Simulation summary

At the r2SCAN level, HoReB<sub>4</sub> [Pbam, no. 55] shows an ε<sub>1</sub> at 633 nm of 7.9 and an imaginary part of the dielectric constant at a wavelength of 633 nm of 16. At the r2SCAN+rVV10 level, RbLiHfSe3 [Cmcm] shows a Bader partial charge averaged over Rb sites of 0.81 e, a Bader partial charge averaged over Li sites of 0.86 e, a Bader partial charge averaged over Hf sites of 2.12 e and a Bader partial charge averaged over Se sites of -1.26 e. According to r2SCAN, O12Ru3Tl2U [P1, #1] has an enthalpy of formation of -1.49 eV atom⁻¹. According to r2SCAN, Lu<sub>5</sub>In<sub>3</sub> [P6<sub>3</sub>/mcm, no. 193] has an imaginary dielectric function ε<sub>2</sub> (interband only) at 3 eV of 8.3 and an imaginary dielectric function ε<sub>2</sub> (interband only) at 5 eV of 8.1. At the r2SCAN+U shifted to the HSE06 gap level, CrGeNbO<sub>6</sub> [P4<sub>2</sub>nm, no. 102] shows a long-wavelength refractive index of 2.20, a high-frequency relative permittivity of 4.86, a refractive index at 589 nm of 2.27, a double refraction at long wavelengths of 0.142, a refractive-index anisotropy at 589 nm of 0.149 and an Abbe number V<sub>d</sub> of 24. At the r2SCAN level, palladium(II) fluoride (PdF<sub>2</sub>) [P3<sub>1</sub>21, no. 152] shows an electric field gradient V<sub>zz</sub> at F of 15.7 ×10²¹ V/m² and an electric field gradient asymmetry η at the fluorine nucleus of 0.88. At the r2SCAN+rVV10 level, ZrGeSe3S [Cmc21] shows an elastic tensor component C<sub>44</sub> of 14.2 GPa, an elastic tensor component C<sub>55</sub> of 27.2 GPa and an elastic tensor component C<sub>66</sub> of 17.2 GPa. According to r2SCAN, SrMgIr<sub>2</sub>Ga<sub>2</sub> [P-3m1, no. 164] has an energy width ΔE of the hyperbolic window of 0.01 eV and an average imaginary part of the interband relative permittivity (800–2500 nm) of 27. At the r2SCAN level, Zr<sub>4</sub>BiAs<sub>2</sub>P [P-6m2, no. 187] shows a theoretical electronic band gap E<sub>g</sub> with SOC included of 0.00 eV. At the r2SCAN+rVV10 level, Rb<sub>2</sub>VSe<sub>2</sub>S [C2/m, no. 12] shows an electron DOS effective mass of 2.7 m₀, a N<sub>c</sub> at 300 K of 1.1e+20 per cm³, a CB1–CB2 separation of 0.47 eV, a hole effective mass of 4.4 m₀, a valence-band density-of-states effective mass of 8.6 m₀ and an effective density of states in the valence band at 300 K of 6.3e+20 per cm³. At the r2SCAN+rVV10 shifted to the HSE06 gap level, C<sub>15</sub>H<sub>16</sub>BrNO<sub>5</sub> [P-1, no. 2] shows an optical absorption edge at 1 μm⁻¹ (direct transitions only) of 3.83 eV, a theoretical blueshift of the absorption onset from the bandgap of 0.30 eV, an optical absorption edge at 10 μm⁻¹ (direct transitions only) of 4.94 eV, a direct absorption coefficient at 589 nm of 0.00 per μm and a theoretical maximum power conversion efficiency of a 0.5 μm thick solar cell from direct absorption of 0.3 %. According to r2SCAN, Mg<sub>8</sub>In<sub>5</sub>Ga [I-4, no. 82] has a maximum ρλ over the transport axes of 18.5 ×10⁻¹⁶ Ω m². At the r2SCAN level, Sr3Pt2Si2 [Immm] shows a 5d orbital population per Pt atom (occupied states) of 9.3, an occupied Pt 5d band centre relative to E<sub>F</sub> of -3.43 eV, a 3p orbital population per Si atom (occupied states) of 3.3 and an occupied Si 3p band centre relative to E<sub>F</sub> of -3.12 eV. At the r2SCAN level, K<sub>5</sub>NbO<sub>4</sub>Cl<sub>2</sub> [Amm2, no. 38] shows a distance to the convex hull of 49 meV/atom, a cohesive energy of 4.35 eV atom⁻¹ and a ρ<sub>calc</sub> of 2.53 g/cc. At the r2SCAN level, MgNi<sub>2</sub>As<sub>2</sub> [C2/m, no. 12] shows an enthalpy of formation of -0.34 eV atom⁻¹. According to r2SCAN+rVV10, CeGdSi<sub>2</sub>Br<sub>2</sub> [P3m1, no. 156] has an enthalpy of formation of -1.38 eV atom⁻¹. According to r2SCAN, Ni<sub>2</sub>Ru<sub>2</sub>Ir [P2<sub>1</sub>/m, no. 11] has a 3d orbital population per Ni atom (occupied states) of 8.8, an occupied Ni 3d band centre relative to E<sub>F</sub> of -2.09 eV, a 4d orbital population per Ru atom (occupied states) of 7.2, an occupied Ru 4d band centre relative to E<sub>F</sub> of -3.46 eV, a 5d orbital population per Ir atom (occupied states) of 7.8 and an occupied Ir 5d band centre relative to E<sub>F</sub> of -4.18 eV. At the r2SCAN level, RbAgRe<sub>2</sub>O<sub>8</sub> [C2/m, no. 12] shows a m<sub>e</sub>* along b of 2.4 m₀, an effective mass m<sub>n</sub>* for electrons 16° away from the a axis of 3.7 m₀ and an electron effective mass in a direction tilted 16 degrees from the perpendicular to the ab plane of 6.1 m₀. At the r2SCAN level, Sr<sub>2</sub>Pd<sub>6</sub>Bi [C2/m, no. 12] shows an elastic tensor component C<sub>46</sub> of -8.4 GPa. According to r2SCAN, Hf<sub>5</sub>AlPb<sub>2</sub> [I4/mcm, no. 140] has a free-carrier plasma energy without interband screening of 2.35 eV, a minimum principal-axis bare plasma energy ħω_p,min of 1.89 eV, a lowest plasmon energy of 16.15 eV, a solar absorptance of an opaque sample of 48 %, a luminous transmittance of a 10 nm thick film of 31 % and an energy width ΔE of the hyperbolic window of 0.00 eV. At the HSE06 level, SrCrThN<sub>4</sub> [P2<sub>1</sub>/m, no. 11] shows a theoretical minimum vertical gap between the valence and conduction bands of 2.94 eV, a theoretical electronic band gap E<sub>g</sub> with SOC included of 2.69 eV and a theoretical min. direct gap (incl. SOC) of 2.92 eV. According to r2SCAN, Sc<sub>2</sub>Ge [Pnma, no. 62] has a d<sub>NN</sub>(Sc–Ge) of 2.80 angstrom. According to GW (G0W0@r2SCAN), GeTa<sub>2</sub>O<sub>6</sub> [Cc, no. 9] has a theoretical minimum vertical gap between the valence and conduction bands of 4.06 eV, a QP renormalization factor Z<sub>VBM</sub> of 0.78, a Z factor at the conduction band edge of 0.80, a theoretical electronic band gap E<sub>g</sub> with SOC included of 3.98 eV and a theoretical min. direct gap (incl. SOC) of 3.98 eV. At the r2SCAN level, RbYbF<sub>3</sub> [Pm-3m, no. 221] shows a lightness (L*) of 25, an a* of -1, a b* of -13 and a chroma (C*<sub>ab</sub>) of 13. According to r2SCAN, Lu<sub>2</sub>FeGa<sub>8</sub> [P4/mmm, no. 123] has a magnetization M of 0.00 μB/atom. According to r2SCAN, Nb2V2W3 [C2/m] has a free-carrier plasma energy without interband screening of 5.89 eV, a minimum principal-axis bare plasma energy ħω_p,min of 5.03 eV, a lowest plasmon energy of 15.01 eV, a Q<sub>LSP</sub> (−ε′/ε″) at 633 nm of 0.11, a solar absorptance of an opaque sample of 34 % and a luminous transmittance of a 10 nm thick film of 18 %. According to r2SCAN, Hf<sub>2</sub>V<sub>3</sub>Ge<sub>4</sub> [P2<sub>1</sub>/c, no. 14] has a d<sub>NN</sub>(V–Ge) of 2.45 angstrom and a d<sub>NN</sub>(Hf–Ge) of 2.71 angstrom. At the r2SCAN level, PdAu2Sn2Sb2 [C2/m] shows a d<sub>NN</sub>(Pd–Sb) of 2.71 angstrom, a d<sub>NN</sub>(Au–Sb) of 2.73 angstrom and a d<sub>NN</sub>(Pd–Sn) of 2.77 angstrom. At the r2SCAN+U level, ScVO3 [R-3] shows a volume magnetization μ<sub>0M</sub> of 0.43 T. At the r2SCAN level, Au3Ga [Imm2] shows an Au 5d partial density of states at the Fermi level per eV per Au atom of 0.099, a Ga 4s partial density of states at the Fermi level per eV per Ga atom of 0.11 and a Ga 4p partial density of states at the Fermi level per eV per Ga atom of 0.35. At the r2SCAN level, Pr2Co12P7 [P-6] shows a maximum ρλ over the transport axes of 51.9 ×10⁻¹⁶ Ω m² and a transport spin polarization P<sub>t</sub> of 54 %. According to r2SCAN shifted to the HSE06 gap, PbWO<sub>3</sub>(SeO<sub>3</sub>) [P-1, no. 2] has an optical absorption edge at 1 μm⁻¹ (direct transitions only) of 4.05 eV, a theoretical blueshift of the absorption onset from the bandgap of 0.20 eV, an optical absorption edge at 10 μm⁻¹ (direct transitions only) of 4.49 eV, a direct absorption coefficient at 589 nm of 0.00 per μm and a theoretical maximum power conversion efficiency of a 0.5 μm thick solar cell from direct absorption of 0.0 %.